When Ti5Pt3 (P63/mcm) is calculated with GGA-PBEsol, the ρλ is 18.2 10⁻¹⁶ Ω m², the ρ × λ (best axis) is 10.2 10⁻¹⁶ Ω m², the highest ρλ among the transport axes is 29.7 10⁻¹⁶ Ω m² and the degree of current spin polarization (negative when minority-spin dominated) is 0.00 %.

We ran r²SCAN on SnPbSbO6 (P312, No. 149) and found that its ρλ is 27.8 10⁻¹⁶ Ω m², its ρ × λ (best axis) is 22.2 10⁻¹⁶ Ω m², its highest ρλ among the transport axes is 31.8 10⁻¹⁶ Ω m² and its degree of current spin polarization (negative when minority-spin dominated) is 0.00 %.

When Ti3CaN4 (R-3m, No. 166) is calculated with r²SCAN, the ρλ is 18.1 10⁻¹⁶ Ω m², the ρ × λ (best axis) is 15.9 10⁻¹⁶ Ω m², the highest ρλ among the transport axes is 25.2 10⁻¹⁶ Ω m² and the degree of current spin polarization (negative when minority-spin dominated) is 0.00 %.

When Zr2ScMgN4 (I-4m2, No. 119) is calculated with r²SCAN, the ρλ is 17.5 10⁻¹⁶ Ω m², the ρ × λ (best axis) is 16.1 10⁻¹⁶ Ω m², the highest ρλ among the transport axes is 21.0 10⁻¹⁶ Ω m² and the degree of current spin polarization (negative when minority-spin dominated) is 0.00 %.